Calculated properties

When a helium interstitial defect in MgO4Ru (space group P2/c, no. 13) is calculated with r2SCAN meta-GGA, the difference in total cell magnetic moment (with minus without one interstitial He atom) is 0.00 μB.
We ran r2SCAN meta-GGA on Ga2GeN4Zn (space group I-42m, no. 121) and found that its crystallographic density Dx is 6.10 g/cm^3, its ΔE vs. competing phases is 6 meV atom⁻¹ and its cohesive energy is 4.26 eV atom⁻¹.